Simulation summary

Within PBEsol, a (100) slab of NbPt3 (ca. 9 Å thick, outermost platinum exchanged for palladium) is found to have a mean density of states in a window of roughly ±0.2 eV centred on EF of 0.765 states/eV per atom.
Within PBEsol, the (010) surface plane of Sc3GeTe2 (C2/c) (d_slab = 12.0 Å) is found to have a mean density of states in a window of roughly ±0.2 eV centred on EF of 0.657 states/eV per atom.
Within HISS+SOC, TaMoAs2 (P-3m1) is found to have a mean density of states in a window of roughly ±0.2 eV centred on EF of 0.358 states/eV per atom and an average vF of 5.527 10⁵ m/s.
Within PBEsol, the (10-10) surface plane of TiNb2Zn6 (P6/mmm) (d_slab = 6.3 Å) is found to have a mean density of states in a window of roughly ±0.2 eV centred on EF of 0.970 states/eV per atom.
Within HSE06, the (010) surface of TiRh2 (Pnma) (8.2 Å film) is found to have a mean density of states in a window of roughly ±0.2 eV centred on EF of 0.455 states/eV per atom.
The (10-10) surface plane of In5Bi (R32) (d_slab = 6.6 Å) was studied in PBEsol (remark: doubtful: the cells may differ in a second way, such as a distortion that only some of them made, so their differences needn't come from the stated change), where its mean density of states in a window of roughly ±0.2 eV centred on EF equals 0.487 states/eV per atom.
Within r2SCAN+D3(BJ), the (10-10) surface plane of YSc2Pd4In (R-3m) (d_slab = 6.7 Å) is found to have a mean density of states in a window of roughly ±0.2 eV centred on EF of 0.691 states/eV per atom.
Within r²SCAN, the (10-10) surface plane of IrCo4Pt (P-3m1) (d_slab = 11.3 Å) is found to have a mean density of states in a window of roughly ±0.2 eV centred on EF of 0.885 states/eV per atom, a spin polarization ratio near the Fermi energy of -54.66 % and a highest spin magnetic moment among all atomic sites of 2.187 Bohr magnetons.
Within r2SCAN+rVV10, a 2D slab of beta-H2CoO2 (2 ML) is found to have a mean density of states in a window of roughly ±0.2 eV centred on EF of 1.001 states/eV per atom, a spin polarization ratio near the Fermi energy of -100 % and a highest spin magnetic moment among all atomic sites of 2.707 Bohr magnetons.
Within HSE06, RuN2 (Pnnm) is found to have a mean density of states in a window of roughly ±0.2 eV centred on EF of 0.216 states/eV per atom.
The (010) surface of HfZr3N2 (Amm2) (15.2 Å film) was studied in LDA, where its mean density of states in a window of roughly ±0.2 eV centred on EF equals 0.665 states/eV per atom.
Within r²SCAN, the (001) surface plane of Hf5NbRu6 (Immm) (d_slab = 6.8 Å) is found to have a mean density of states in a window of roughly ±0.2 eV centred on EF of 0.654 states/eV per atom.
Within HISS, the (110) surface plane of Mg4ZnSn3 (P4/mmm) (d_slab = 9.1 Å) (remark: doubtful) is found to have a mean density of states in a window of roughly ±0.2 eV centred on EF of 0.218 states/eV per atom.
Within r²SCAN, the (010) surface of Cr2Pd6Ni (Fmmm) (11.1 Å film) (remark: not the ground state) is found to have a mean density of states in a window of roughly ±0.2 eV centred on EF of 1.020 states/eV per atom, a spin polarization ratio near the Fermi energy of 28.86 % and a highest spin magnetic moment among all atomic sites of 3.060 Bohr magnetons.
Within r²SCAN, the (100) surface plane of Ta2NbMo5 (I4/mmm) (d_slab = 4.5 Å) is found to have a mean density of states in a window of roughly ±0.2 eV centred on EF of 1.181 states/eV per atom.
Within r2SCAN+SOC, CrNi4 (I4/m) is found to have a mean density of states in a window of roughly ±0.2 eV centred on EF of 1.189 states/eV per atom.
Within PBEsol, the (10-10) surface plane of CrPdP (P-62m) (d_slab = 21.9 Å) is found to have a mean density of states in a window of roughly ±0.2 eV centred on EF of 0.419 states/eV per atom, a spin polarization ratio near the Fermi energy of 53.48 % and a highest spin magnetic moment among all atomic sites of 3.171 Bohr magnetons.
Within HSEsol+SOC, a (100) slab of NbIr2Cu (~8 Å thick ({110} of the parent tetragonal lattice), outermost Cu replaced by Pd) (remark: doubtful) is found to have a mean density of states in a window of roughly ±0.2 eV centred on EF of 0.402 states/eV per atom.
Within MS0, Au8Ag (I4/mmm) is found to have a mean density of states in a window of roughly ±0.2 eV centred on EF of 0.289 states/eV per atom.
The (100) surface plane of CuZrP2 (P4/nmm) (d_slab = 3.6 Å) was studied in BLYP (remark: doubtful), where its mean density of states in a window of roughly ±0.2 eV centred on EF equals 0.530 states/eV per atom.
The (100) surface of CaMnAsH (P4/nmm) (3.8 Å film) was studied in PBEsol+SOC (remark: doubtful: the k-mesh, or the interpolation on it, may be too coarse), where its mean density of states in a window of roughly ±0.2 eV centred on EF equals 0.613 states/eV per atom.
Within HSE06, the (001) surface plane of Y2Al3Si2 (C2/m) (d_slab = 19.3 Å) is found to have a mean density of states in a window of roughly ±0.2 eV centred on EF of 0.336 states/eV per atom.
The (10-10) surface plane of Sc3Ir2Co (P-3m1) (d_slab = 7.7 Å) was studied in PBEsol, where its mean density of states in a window of roughly ±0.2 eV centred on EF equals 0.758 states/eV per atom and its highest spin magnetic moment among all atomic sites equals 0.000 Bohr magnetons.
The (010) surface plane of Zr3C2O (C2/m) (d_slab = 14.7 Å) was studied in AM05, where its mean density of states in a window of roughly ±0.2 eV centred on EF equals 0.339 states/eV per atom.